DFT results

HSE06 on r²SCAN geometries predicts that an O atom (bonded to 1 In and 3 Zn at 1.96 to 2.18 Å) in a-InGaZnO (In:Ga:Zn = 4:2:3) (defect-free quenched configuration #6) (remark: such values missed their lab check; a learned potential made the glass) has a ¹⁷O quadrupolar coupling constant C_Q of 1.40 MHz.

HSE06 on r²SCAN geometries gives an O atom (bonded to 1 Ga and 2 Zn; 2.63 Å from the defect) at an O vacancy holding one H (charge -1; as H on metal; the missing O was bonded to 1 In and 2 Ga; nearest metals Ga at 1.5 Å, In at 1.6 Å, Ga at 2.3 Å, Ga at 3.3 Å and Zn at 3.6 Å) in a-InGaZnO (In:Ga:Zn = 1:4:1) (remark: such values missed their lab check; a learned potential made the glass; metals trap two of the electrons, and in HSE06 such forms are almost never as stable as charge +1) a ¹⁷O quadrupolar coupling constant C_Q of 6.01 MHz.